organosilicate glass (SiCOH) with two methyl groups to three Si (modelled as Si27C18O45H54), reaction Si-O + HCl → Si-Cl + H-O of one molecule with one Si-O bond, at one 1.62 Å bond picked as typical, with the attacked Si bonded to 4 O, and the leaving O to 2 Si at an angle of 139° to the bond
functional: r²SCAN+rVV10
remark: not checked against measurements; the glass is a bond-switching model
initial-state energy (molecule next to the bond) referenced to the free gas and the bare glass: -0.40 eV

a-SiOCN containing 11 at.% H (Si40O40N18C10H14 cell), reaction Si-O + H2O → Si-OH + H-O of one molecule with one Si-O bond, at one 1.67 Å bond in a bridge with Si–O–Si angle 172°, chosen for an energetically low product, nearest neighbours 3 O and 1 C for the attacked Si and 2 Si for the leaving O
functional: r²SCAN on r²SCAN+rVV10 geometries
remark: not checked against measurements; the glass is a bond-switching model
initial-state energy (molecule next to the bond) referenced to the free gas and the bare glass: -0.43 eV

amorphous Si2N2O network, reaction Si-O + HF → Si-F + H-O of one molecule with one Si-O bond, representative scissile bond of 1.64 Å, attacked Si center bearing 1 O and 3 N, departing O 2-fold coordinated by Si with a bond angle of 122°
functional: r²SCAN+rVV10
remark: not checked against measurements; a learned potential made the glass
initial-state energy (molecule next to the bond) referenced to the free gas and the bare glass: -0.07 eV

amorphous SiCN:H with a hydrogen content of 39 at.% (simulation cell Si36N22C28H54), reaction Si-CH3 + H2O → Si-OH + CH4 of one molecule with one Si-CH3 bond, at one 1.87 Å Si–C linkage selected for a low-energy saddle point, target Si bonded to 2 N and 2 C, leaving C to 3 H and 1 Si, with Si–C–X angles of 109°, 110° and 114°
functional: r²SCAN on r²SCAN+rVV10 geometries
remark: not checked against measurements; the glass is a bond-switching model
initial-state energy (molecule next to the bond) referenced to the free gas and the bare glass: -0.40 eV

BSG (Si30B8O72, B:Si = 4:15), reaction B-O + HF → B-F + H-O of one molecule with one B-O bond, at one 1.37 Å bond chosen for a low-energy saddle point, where the B under attack has 3 O neighbours and the leaving O has 1 B and 1 Si, its other bond lying at 125° to this one
functional: r²SCAN+rVV10
remark: not checked against measurements; the glass is a bond-switching model
initial-state energy (molecule next to the bond) referenced to the free gas and the bare glass: -0.48 eV

hydrogenated amorphous silicon nitride (a-SiN:H, 20 at.% H, Si44N62H26 supercell), reaction Si-N + HF → Si-F + H-N of one molecule with one Si-N bond, one Si–N bond (1.78 Å, chosen for a low saddle-point energy), Si under attack 4-fold coordinated by N, leaving N shared by 1 H and 2 Si at 112° and 133° to the bond
functional: r²SCAN+rVV10
remark: not checked against measurements; the glass is a bond-switching model
initial-state energy (molecule next to the bond) referenced to the free gas and the bare glass: -0.61 eV

a-SiBCN containing 8 at.% H (Si28B24N54C8H10 cell), reaction Si-N + HF → Si-F + H-N of one molecule with one Si-N bond, for one representative 1.78 Å Si–N bond, attacked Si coordinated by 4 N, leaving N by 3 Si, at 111° and 122° to the breaking bond
functional: PBE0-D3(BJ) on r²SCAN+rVV10 geometries
remark: not checked against measurements; the glass is a bond-switching model; this glass's gap and easiest reactions may be those of defects
initial-state energy (molecule next to the bond) referenced to the free gas and the bare glass: -0.38 eV

amorphous Al2SiO5 network, reaction Al-O + H2O → Al-OH + H-O of one molecule with one Al-O bond, for one representative 1.8 Å Al–O bond, attacked Al coordinated by 4 O, leaving O by 3 Al, at 123° and 127° to the breaking bond
functional: r²SCAN on r²SCAN+rVV10 geometries
remark: not checked against measurements; a learned potential made the glass; other bonds change too; the search is unsure in glasses with a metal
initial-state energy (molecule next to the bond) referenced to the free gas and the bare glass: 0.91 eV

amorphous SiO2 network, reaction Si-O + HBr → Si-Br + H-O of one molecule with one Si-O bond, for one representative 1.62 Å Si–O bond, attacked Si coordinated by 4 O, leaving O by 2 Si, Si–O–Si angle 128°
functional: rev-vdW-DF2 on r²SCAN+rVV10 geometries
remark: not checked against measurements; a learned potential made the glass
initial-state energy (molecule next to the bond) referenced to the free gas and the bare glass: 0.73 eV

amorphous H12Si108 (a-Si:H, 10 at.% H), reaction Si-H + HF → Si-F + H2 of one molecule with one Si-H bond, one typical site, bond length 1.5 Å, first shell of attacked Si: H 1.50 Å, Si 2.30 Å, Si 2.30 Å, Si 2.36 Å, first shell of leaving H: 1 Si
functional: r²SCAN+rVV10
remark: not checked against measurements; a learned potential made the glass; some cells of the glass have a lower form
initial-state energy (molecule next to the bond) referenced to the free gas and the bare glass: -0.42 eV

glassy phosphosilicate network of composition Si32P4O74 with 0.125 P atoms per Si, reaction Si-O + H2O → Si-OH + H-O of one molecule with one Si-O bond, for one representative 1.62 Å Si–O bond, attacked Si coordinated by 4 O, leaving O by 2 Si, Si–O–Si angle 137°
functional: PBE0-D3(BJ) on r²SCAN+rVV10 geometries
remark: not checked against measurements; the glass is a bond-switching model; includes a lasting rearrangement of the glass
initial-state energy (molecule next to the bond) referenced to the free gas and the bare glass: -0.38 eV

amorphous organosilica (SiCOH) with a quarter of its siloxane linkages replaced by Si-CH2-Si (represented by Si32C16O48H32), reaction Si-C + H2 → Si-H + H-C of one molecule with one Si-C bond, at one 1.86 Å Si–C linkage selected for a low-energy saddle point, target Si bonded to 1 O and 3 C, leaving C to 2 H and 2 Si, with Si–C–X angles of 99°, 107° and 132°
functional: PBE0-D3(BJ) on r²SCAN+rVV10 geometries
remark: not checked against measurements; the glass is a bond-switching model
initial-state energy (molecule next to the bond) referenced to the free gas and the bare glass: -0.01 eV

amorphous Si28B6P4O75 (BPSG, 3 B : 2 P : 14 Si), reaction B-O + HCl → B-Cl + H-O of one molecule with one B-O bond, breaking one 1.35 Å bond picked to give a low-energy product, where the target B has 3 bonds to O and the outgoing O has 1 to B and 1 to Si, meeting at 134°
functional: PBE0-D3(BJ) on r²SCAN+rVV10 geometries
remark: not checked against measurements; the glass is a bond-switching model
initial-state energy (molecule next to the bond) referenced to the free gas and the bare glass: 0.00 eV

organosilicate glass (SiCOH) with one methyl group to each Si (modelled as Si22C22O33H66), reaction Si-O + HBr → Si-Br + H-O of one molecule with one Si-O bond, at one 1.64 Å bond picked for a low transition state, with the attacked Si bonded to O at 1.61, O at 1.64, O at 1.64 and C at 1.84 Å, and the leaving O to 2 Si at an angle of 127° to the bond
functional: r²SCAN on r²SCAN+rVV10 geometries
remark: not checked against measurements; the glass is a bond-switching model
initial-state energy (molecule next to the bond) referenced to the free gas and the bare glass: -0.24 eV

amorphous Hf2Si2O5N2 network, reaction Hf-N + H2O → Hf-OH + H-N of one molecule with one Hf-N bond, one representative reaction site, 2.08 Å bond, target Hf linked to 5 O and 2 N, leaving-group N linked to 1 Si and 2 Hf at 106° and 122° to that bond
functional: r²SCAN on r²SCAN+rVV10 geometries
remark: not checked against measurements; a learned potential made the glass; other bonds change too; the search is unsure in glasses with a metal
initial-state energy (molecule next to the bond) referenced to the free gas and the bare glass: -0.60 eV

amorphous CaMgSi2O6 network, reaction Si-O + H2O → Si-OH + H-O of one molecule with one Si-O bond, at one 1.61 Å bond of the attacked SiO4 unit, selected for low transition-state energy, the leaving O bound to 1 Si and 3 Ca at 94°, 105° and 136° from the bond
functional: r²SCAN on r²SCAN+rVV10 geometries
remark: not checked against measurements; a learned potential made the glass; other bonds change too; the search is unsure in glasses with a metal
initial-state energy (molecule next to the bond) referenced to the free gas and the bare glass: -0.59 eV

non-crystalline SiO2 with 1 mol of OH per 6 mol of Si (simulation cell Si36O75H6), reaction Si-O + HF → Si-F + H-O of one molecule with one Si-O bond, single 1.61 Å bond picked for low TS energy, attacked Si 4-fold coordinated by O, leaving O 2-fold coordinated by Si, bond angle at that O 130°
functional: r²SCAN on r²SCAN+rVV10 geometries
remark: not checked against measurements; the glass is a bond-switching model
initial-state energy (molecule next to the bond) referenced to the free gas and the bare glass: -0.39 eV

amorphous Al2O3 network, reaction Al-O + H2S → Al-SH + H-O of one molecule with one Al-O bond, for one representative 1.75 Å Al–O bond, attacked Al coordinated by 4 O, leaving O by 3 Al, at 123° and 132° to the breaking bond
functional: r²SCAN on r²SCAN+rVV10 geometries
remark: not checked against measurements; a learned potential made the glass; other bonds change too; the search is unsure in glasses with a metal
initial-state energy (molecule next to the bond) referenced to the free gas and the bare glass: 2.76 eV

amorphous Si40C44H60 (SiC:H, [H] = 42 at.%), reaction Si-CH3 + H2 → Si-H + CH4 of one molecule with one Si-CH3 bond, at a representative 1.88 Å Si–C bond, with the attacked Si coordinated by 4 C, and the leaving C by 3 H and 1 Si at 106°, 108° and 120° to that bond
functional: r²SCAN+rVV10
remark: not checked against measurements; the glass is a bond-switching model
initial-state energy (molecule next to the bond) referenced to the free gas and the bare glass: 0.13 eV

amorphous La2Si2O7 network, reaction La-O + H2O → La-OH + H-O of one molecule with one La-O bond, one La–O bond (2.75 Å, chosen for a low saddle-point energy), La under attack 8-fold coordinated by O, leaving O shared by 1 Si and 2 La at 92° and 98° to the bond
functional: rev-vdW-DF2 on r²SCAN+rVV10 geometries
remark: not checked against measurements; a learned potential made the glass; other bonds change too; the search is unsure in glasses with a metal
initial-state energy (molecule next to the bond) referenced to the free gas and the bare glass: -0.73 eV

amorphous Si4O5N2, reaction Si-O + NH3 → Si-NH2 + H-O of one molecule with one Si-O bond, at one 1.65 Å bond picked for a low transition state, with the attacked Si bonded to 2 O and 2 N, and the leaving O to 2 Si at an angle of 91° to the bond
functional: r²SCAN on r²SCAN+rVV10 geometries
remark: not checked against measurements; a learned potential made the glass
initial-state energy (molecule next to the bond) referenced to the free gas and the bare glass: -0.09 eV

amorphous Ta3N5 network, reaction Ta-N + H2O → Ta-OH + H-N of one molecule with one Ta-N bond, breaking one 2.06 Å bond, chosen for its low saddle-point energy, between an attacked Ta with 6 N ligands and a leaving N linking 3 Ta at 103° and 119° to the bond
functional: r²SCAN on r²SCAN+rVV10 geometries
remark: not checked against measurements; a learned potential made the glass; other bonds change too; the search is unsure in glasses with a metal
initial-state energy (molecule next to the bond) referenced to the free gas and the bare glass: -0.31 eV

silicon-rich hydrogenated amorphous silicon nitride (SiN:H) with 13% H (modelled as Si52N56H16), reaction Si-N + NH3 → Si-NH2 + H-N of one molecule with one Si-N bond, at one 1.75 Å bond picked for a low transition state, with the attacked Si bonded to 3 N and 1 Si, and the leaving N to 1 H and 2 Si at angles of 109° and 123° to the bond
functional: PBE0-D3(BJ) on r²SCAN+rVV10 geometries
remark: not checked against measurements; the glass is a bond-switching model
initial-state energy (molecule next to the bond) referenced to the free gas and the bare glass: -0.99 eV

organosilicate glass (SiCOH) with one methyl group to three Si (modelled as Si30C10O55H30), reaction Si-O + NH3 → Si-NH2 + H-O of one molecule with one Si-O bond, at one 1.62 Å bond picked for a low transition state, with the attacked Si bonded to 4 O, and the leaving O to 2 Si at an angle of 122° to the bond
functional: rev-vdW-DF2 on r²SCAN+rVV10 geometries
remark: not checked against measurements; the glass is a bond-switching model; the starting state may be no true minimum
initial-state energy (molecule next to the bond) referenced to the free gas and the bare glass: -0.42 eV

amorphous Zr2Al2O7, reaction Zr-O + H2O → Zr-OH + H-O of one molecule with one Zr-O bond, at one 2.28 Å bond picked as typical, with the attacked Zr bonded to 8 O, and the leaving O to 2 Al and 2 Zr at angles of 99°, 102° and 135° to the bond
functional: rev-vdW-DF2 on r²SCAN+rVV10 geometries
remark: not checked against measurements; a learned potential made the glass; other bonds change too; the search is unsure in glasses with a metal
initial-state energy (molecule next to the bond) referenced to the free gas and the bare glass: 1.99 eV

sp²-bonded amorphous BN, reaction B-N + H2 → B-H + H-N of one molecule with one B-N bond, attack on the B of one BN3 unit, at a 1.51 Å bond selected for a low-lying TS and product, leaving N shared by 3 B at 105° and 135° to that bond
functional: PBE0-D3(BJ) on r²SCAN+rVV10 geometries
remark: not checked against measurements; the glass is a bond-switching model
initial-state energy (molecule next to the bond) referenced to the free gas and the bare glass: 0.06 eV

7 at.% F-doped silica glass (SiOF) modeled as Si36F8O68, reaction Si-F + HCl → Si-Cl + HF of one molecule with one Si-F bond, evaluated at one typical 1.58 Å bond, with the attacked Si centre forming one Si–F bond (1.58 Å) and three Si–O bonds (1.60, 1.60, 1.63 Å), and the displaced F linked to 1 Si
functional: r²SCAN on r²SCAN+rVV10 geometries
remark: not checked against measurements; the glass is a bond-switching model
initial-state energy (molecule next to the bond) referenced to the free gas and the bare glass: 0.00 eV

amorphous GeSe2 network, reaction Se-Se + HF → Se-F + H-Se of one molecule with one Se-Se bond, at one 2.36 Å bond picked as typical, with the attacked Se bonded to 1 Se and 1 Ge, and the leaving Se to 1 Ge and 1 Se at an angle of 98° to the bond
functional: rev-vdW-DF2 on r²SCAN+rVV10 geometries
remark: not checked against measurements; a learned potential made the glass
initial-state energy (molecule next to the bond) referenced to the free gas and the bare glass: -0.35 eV

amorphous Ta2O5 network, reaction Ta-O + H2 → Ta-H + H-O of one molecule with one Ta-O bond, for one representative 2.02 Å Ta–O bond, attacked Ta coordinated by 6 O, leaving O by 2 Ta, Ta–O–Ta angle 167°
functional: PBE0-D3(BJ) on r²SCAN+rVV10 geometries
remark: not checked against measurements; a learned potential made the glass; the search is unsure in glasses with a metal
initial-state energy (molecule next to the bond) referenced to the free gas and the bare glass: -0.07 eV

amorphous ZrO2 network, reaction Zr-O + H2 → Zr-H + H-O of one molecule with one Zr-O bond, breaking one 2.07 Å bond, chosen for its low saddle-point energy, between an attacked Zr with 6 O ligands and a leaving O linking 3 Zr at 126° and 129° to the bond
functional: rev-vdW-DF2 on r²SCAN+rVV10 geometries
remark: not checked against measurements; a learned potential made the glass; other bonds change too; the search is unsure in glasses with a metal
initial-state energy (molecule next to the bond) referenced to the free gas and the bare glass: 0.55 eV

amorphous SiOₓ with x = 1.75 (modelled as Si40O70), reaction Si-O + NH3 → Si-NH2 + H-O of one molecule with one Si-O bond, at one 1.63 Å bond picked as typical, with the attacked Si bonded to 3 O and 1 Si, and the leaving O to 2 Si at an angle of 144° to the bond
functional: r²SCAN on r²SCAN+rVV10 geometries
remark: not checked against measurements; the glass is a bond-switching model
initial-state energy (molecule next to the bond) referenced to the free gas and the bare glass: -0.33 eV

amorphous Na2Si2O5 network, reaction Na-O + H2O → Na-OH + H-O of one molecule with one Na-O bond, at a representative 2.2 Å Na–O bond, with the attacked Na coordinated by 6 O, and the leaving O by 1 Si and 3 Na at 93°, 103° and 124° to that bond
functional: r²SCAN on r²SCAN+rVV10 geometries
remark: not checked against measurements; a learned potential made the glass; other bonds change too; the search is unsure in glasses with a metal
initial-state energy (molecule next to the bond) referenced to the free gas and the bare glass: -0.70 eV